PBEsol gives nickel disilicide (space group Fm-3m, No. 225) (cubic fluorite, shear plane (001), shear direction [100], all other σij = 0) (remark: the same calculation in r2SCAN missed its lab check) a τ_ideal (true shear stress, first peak) of 9.51 GPa.

HSE06 ΔSCF predicts that an O atom (bonded to 2 Si at 1.59 to 1.65 Å with an angle of 168°; 3.1 Å from the defect's centre; 1.0 Å into the Si from the interface) at a Si dangling bond (backed by three Si, a model of the Pb1 centre) with added O (charge +1; 0.8 Å into the Si from the interface) in a stack of SiO2/Si(001) (remark: atoms' shifts narrowly missed their lab check; one small model of the interface; the defect has rebonded away from its first site) has a defect-induced shift in the O 1s binding energy of the same atom of 0.63 eV.

HSE06 at r2SCAN's lattice predicts that a C_O-Si_Ga pair in β-gallium oxide (charge 0, at a 3-fold site of O and a 4-fold site of Ga, C1 symmetry, local vibrational mode: the 2nd highest of 4) (remark: its lab check passed, but had no case like this; may lie within the host's longitudinal optical band) has a harmonic vibrational frequency of 853 cm-1.

HSE06 predicts that a Si_C-V_C pair in cubic diamond (carbon) (charge +1, spin 1/2, about C2h symmetry, nucleus: C with 4 C at 1.54 to 1.56 Å, 2.49 Å from the atom with the most spin, mean of 2 alike) has an isotropic ¹³C hyperfine coupling constant of 6.90 MHz, a dipolar part of the ¹³C hyperfine interaction, (A∥ − A_iso)/2 of 2.23 MHz, a net spin within the atom's Voronoi cell of 0.015 electrons, a PAW-sphere s spin population of the atom of 0.001 electrons and a p-orbital spin population in the atom's PAW sphere of 0.011 electrons.

HSE06 gives a C_Si-V_Ge pair in zincblende Si0.5Ge0.5 (ordered alloy, total magnetic moment 0 μB for q = 0 and 1 μB for q = -1) (remark: the same atoms are lower as another defect; the spin is unsure; may be a broken-symmetry spin state) a ΔQ in the one-dimensional configuration coordinate diagram (0/-1) of 5.49 amu^½ Å and a peak atomic displacement for the 0/-1 charge-state pair of 0.51 Å.

binary-encounter-Bethe (BEB) theory on G0W0 levels//ωB97X-D3(BJ) predicts that gaseous Al(PH3) (name: (phosphine)aluminium) (remark: not checked against measurements) has an electron energy E_max at peak ionization cross section of 45 eV.

LDA predicts that perovskite (BaZrO3)_8 containing 6 substitutional Sn at Zr positions (constant-strain, single-domain values at 0 K for one stress-free quasirandom P4/mmm structure, pseudocubic axes ordered a ≤ b ≤ c) (remark: the same calculation in r2SCAN+rVV10 missed its lab check; its symmetry isn't settled) has a mean zero-frequency dielectric permittivity ε(0) of 24.2, a static dielectric constant ε0 in the a direction of 23.9, a zero-frequency dielectric constant for E ∥ b of 23.9 and a static k value in the c direction of 24.8.

LAK with a full core hole on r2SCAN geometries predicts that an O atom (neighbours Ga at 1.86 Å (which has 4 O), In at 2.02 Å (4 O), In at 2.34 Å (5 O); 1.7 Å from the defect) at an O vacancy (charge +2; the missing O was bonded to 2 In and 1 Ga; nearest metals In at 1.6 Å, Ga at 2.6 Å, In at 2.6 Å, Ga at 3.1 Å and Ga at 3.6 Å) in non-crystalline In-Ga oxide of metal composition In:Ga = 1:2 (remark: such values missed their lab check; a learned potential made the glass; includes a lasting rearrangement of the glass) has an O K-edge XAS onset shift vs. the same atom in the defect-free structure of 0.35 eV and a change in oxygen K-edge X-ray absorption centroid energy from that of the same atom without the defect of 0.30 eV.

transition-state theory on RPBE//r2SCAN+rVV10 gives the reaction O-H* + AlMe2(OiPr) → O-AlMe(OiPr)* + CH4 (first ligand exchange) on (OH + H)/Si(100)-(2×1) at one pair per dimer with all OH along the same edge of the row (1.18 nm² surface cell) (remark: r2SCAN+rVV10 missed its lab check on barriers) a log10 of the first-order rate constant in s⁻¹ for barrier crossing from the adsorbed state at 100 °C of 5.9, a log10 of the first-order rate constant in s⁻¹ for barrier crossing from the adsorbed state at 200 °C of 7.3 and a log10 of the first-order rate constant in s⁻¹ for barrier crossing from the adsorbed state at 300 °C of 8.2.

optB88-vdW//rev-vdW-DF2 predicts that the reaction RuF5* + AlCl2* → RuF4* + AlCl2F* on Al/Ru-terminated RuAl(110) (remark: the same calculation in rev-vdW-DF2 missed its lab check) has an activation energy Ea (reference: reactants adsorbed separately) of 0.42 eV.

r2SCAN predicts that a Cr_Si center in disilicon dinitride oxide (space group Cmc21, No. 36) (spin-polarized, total moment 1 μB at charge state +1 and 2 μB at charge state 0) (remark: such values missed their lab check) has an energy released on relaxing charge state +1 from the equilibrium geometry of charge state 0 to its own of 0.69 eV, a Huang–Rhys factor for lattice relaxation after the charge-state change 0 → +1, evaluated in charge state +1 of 9.9, an effective harmonic phonon energy of the q = +1 potential energy curve in the +1/0 configuration coordinate diagram of 55 meV, an energy released on relaxing charge state 0 from the equilibrium geometry of charge state +1 to its own of 0.76 eV, a Huang–Rhys factor for lattice relaxation after the charge-state change +1 → 0, evaluated in charge state 0 of 11 and an effective harmonic phonon energy of the q = 0 potential energy curve in the +1/0 configuration coordinate diagram of 57 meV.

r2SCAN gives Zn on Ga's site next to interstitial H in CuAu-I ordered InGaAs2 (space group P-4m2) (In and Ga in alternate (001) planes (the real alloy is mostly random), charge 0, Cs symmetry, local vibrational mode: the 2nd highest of 3, a bend or wag of H across its bond to As) a harmonic vibrational frequency of 492 cm-1, a harmonic vibrational frequency (64-site supercell, single k-point) of 503 cm-1 and an ω_harm (defect H → D) of 357 cm-1.